DFT results

We ran DFT (r2SCAN) on a neutral Zr-site vacancy (V_Zr) in hexagonal Zr2AuC (P6_3/mmc) (cell size N_atoms = 32) and found that its density of states within about 0.4 eV of the Fermi energy is 0.657 states/eV per atom.
When Fe substituting for V (site 1 of 2) in TaWV2S8 (Pmm2) (1 in 4) is calculated with r²SCAN+rVV10 (remark: doubtful), the density of states within about 0.4 eV of the Fermi energy is 0.233 states/eV per atom, the electron spin polarization in an energy window around EF is -1.75 %, the net spin magnetization integrated over the cell is 2.244 μB and the largest atomic spin magnetic moment is 1.166 μB.
We ran AM05 on neutral Pd on the Au site (Pd_Au) in tetragonal Mg2PdAu4Zn (P4/mmm) (cell size N_atoms = 32) and found that its density of states within about 0.4 eV of the Fermi energy is 0.306 states/eV per atom.
When Zr substituting for Ir (Zr_Ir) in tetragonal NbIr (P4/mmm) (1 in every 16 substituted) is calculated with hybrid DFT (HSE06), the density of states within about 0.4 eV of the Fermi energy is 0.531 states/eV per atom.
We ran DFT (PBEsol) on Pt substituting for Ti (Pt_Ti) in B11 TiAu (1 in every 16 substituted) and found that its density of states within about 0.4 eV of the Fermi energy is 0.684 states/eV per atom.
We ran r²SCAN+rVV10 on tetragonal IrCoPt (I4mm) and found that its density of states within about 0.4 eV of the Fermi energy is 1.007 states/eV per atom and its largest atomic spin magnetic moment is 2.096 μB.
When Pt substituting for Au (Pt_Au) (site 1 of 3) in rhombohedral Ba3Au4 (R-3) (1 in every 16 substituted) is calculated with r²SCAN+SOC, the density of states within about 0.4 eV of the Fermi energy is 0.511 states/eV per atom.
We ran DFT (r2SCAN) on Sn substituting for Sb (Sn_Sb) in hexagonal Y6FeSb2 (P-62m) (x_Sn = 16.7%) and found that its density of states within about 0.4 eV of the Fermi energy is 0.722 states/eV per atom, its electron spin polarization in an energy window around EF is -0.04 %, its net spin magnetization integrated over the cell is 2.258 μB and its largest atomic spin magnetic moment is 2.497 μB.
When Ag substituting for Ir (Ag_Ir) in hexagonal Mg3Ir3ZnGa2 (P-62m) (1 in every 9 substituted) is calculated with DFT (PBEsol), the density of states within about 0.4 eV of the Fermi energy is 0.308 states/eV per atom.
We ran DFT (r2SCAN) on a neutral interstitial B atom (B_i) in Ni (cell size N_atoms = 27) and found that its density of states within about 0.4 eV of the Fermi energy is 1.191 states/eV per atom, its electron spin polarization in an energy window around EF is -73.74 %, its net spin magnetization integrated over the cell is 17.72 μB and its largest atomic spin magnetic moment is 0.753 μB.
We ran DFT (r2SCAN) on a neutral Si-on-Cu antisite in ZrCuSi2 (P4/nmm) (32-atom cell) and found that its density of states within about 0.4 eV of the Fermi energy is 0.228 states/eV per atom.
When In substituting for Nb (In_Nb) in cubic NbO (Pm-3m) (1 in every 12 substituted) is calculated with DFT (r2SCAN), the density of states within about 0.4 eV of the Fermi energy is 0.322 states/eV per atom.
We ran DFT (PBEsol) on Cu substituting for Mn (Cu_Mn) in tetragonal Mn4Al13Si4 (I-4m2) (1 in every 8 substituted) and found that its density of states within about 0.4 eV of the Fermi energy is 0.462 states/eV per atom, its net spin magnetization integrated over the cell is 0.000 μB and its largest atomic spin magnetic moment is 0.000 μB.
We ran DFT (r2SCAN) on Sc4RhPd2Au (R-3m) and found that its density of states within about 0.4 eV of the Fermi energy is 0.598 states/eV per atom.
We ran r²SCAN+D3(BJ)-ATM on orthorhombic Y2Pt (Pnma) and found that its density of states within about 0.4 eV of the Fermi energy is 0.889 states/eV per atom.
We ran hybrid DFT (HSE06) on cubic Mg6In2N (Fm-3m) and found that its density of states within about 0.4 eV of the Fermi energy is 0.359 states/eV per atom.